Task: estimate the rev-vdW-DF2//r2SCAN+rVV10 result for the reaction MoO2Cl2 → MoOCl2* + O* at a full inhibitor layer of trimethoxy(propyl)silane (bound by Si(nPr)(OMe)3 → SiC6H15O3* + ½ H2; 1.9 per nm²) on clean Ru(0001) surface (1.57 nm² surface unit cell) (remark: not checked against measurements; the inhibitors move aside, over an unknown barrier).
Answer: energy of the adsorbed products relative to the separated reactants -2.22 eV